GGA-PBEsol predicts that a single Cu adatom at an Mn-substituted close-packed step of Cu(100), with every second edge atom replaced by Mn (remark: the same calculation in r2SCAN+rVV10 missed its lab check on metal adatoms; the added element's arrangement is assumed) has an adsorption energy at the step foot, relative to the free atom (negative = bound) of -3.873 eV.